Calculations on Au1 Cs2 Cu1 O2 (space group C2/m) with B3LYP yield a computed E_g of 2.63 eV.